First-principles data

* Ba3Sr2Ca [Cmmm], neutral O interstitial, 24-atom cell, from the pure elements: GGA-PBEsol defect formation energy -5.1 eV